DFT results

crystal & space group & system & functional & result \\
\hline
Zn$_{4}$TiGe$_{2}$SiN$_{8}$ & #3 & gap: HSE06, wavelength: 589, thickness: 500 & an independent-particle absorption spectrum (r²SCAN, shifted to HSE06's gap) & calculated height of the onset of absorption above the band gap 0.30 eV; refractive index at 589 nm 2.40; birefringence at 589 nm 0.034 \\
Bi$_{12}$In$_{19}$IrO$_{48}$ (bismuth indium iridium oxide) & #148 & gap: own, wavelength: 589, thickness: 500 & r²SCAN & calculated height of the onset of absorption above the band gap 0.06 eV; calculated Kane energy of the transition across the least direct gap 0.00 eV; refractive index at 589 nm 2.31; birefringence at 589 nm 0.002 \\
TiSn5O12 & P2/c & gap: HSE06, wavelength: 589, thickness: 500 & an independent-particle absorption spectrum (r²SCAN+rVV10, shifted to HSE06's gap) & calculated height of the onset of absorption above the band gap 0.20 eV; refractive index at 589 nm 2.07; birefringence at 589 nm 0.045 \\